First-principles data

Calculations on the C_Ni–N_Ni defect pair, with both C and N off-center, in NiSi in Pnma, No. 62 (MnP type structure, 96-site supercell, 3.17 Å apart, on lattice sites 3.34 Å apart, sharing 1 host neighbour, C beside 4 Si and 1 Ni, N beside 3 Si and 1 Ni) with PBEsol on rescaled r2SCAN geometries (remark: not checked against measurements; may include binding to the vacancies beside the guests; the interaction reaches far, so further shells and periodic images may matter) yield a binding energy (positive for attraction) of -0.210 eV.
With rev-vdW-DF2 on r2SCAN+rVV10 geometries, we obtain for one Pb adatom on free-standing monolayer 1H-MoS$_{2}$ with one Mo replaced by Nb (remark: the same calculation in r2SCAN+rVV10 missed its lab check) an E$_{b}$ at the lowest-energy site, relative to the free atom (positive = bound) of 2.62 eV, an energy of the transition state for crossing the sheet, with the free atom as zero of 5.22 eV, a ΔE$_{min}$ (ref. adatom on pristine sheet) of -1.45 eV and a saddle-point energy for permeation through the sheet, relative to an adatom on the pristine sheet of 6.39 eV.